Calculated properties

Calculations on WMo (space group Cmmm) with PET-OMAD-S (machine-learned potential) (remark: without LO-TO splitting) yield an ω_max(Γ) of 237 cm⁻¹.
Calculations on Ni2 Pt3 Ru1 (space group P3m1) with LDA (VWN) yield a D(E) averaged from about 0.2 eV below to about 0.2 eV above EF of 1.765 states/eV per atom, a spin polarization near EF of -40.34 % and a highest spin moment of any atom of 0.750 μB.
Calculations on ordered In₀.₂₅Al₀.₇₅As₀.₅Sb₀.₅ (space group R3m) ((0001) in-plane biaxial strain of +3%, no out-of-plane cell relaxation) with DFT-r2SCAN (remark: without LO-TO splitting) yield an ω_max(Γ) of 348 cm⁻¹.
With SCAN, we obtain for Ba1 Pt2 Zn4 (space group I4/mmm) a volume of 17.0 Å³ per atom.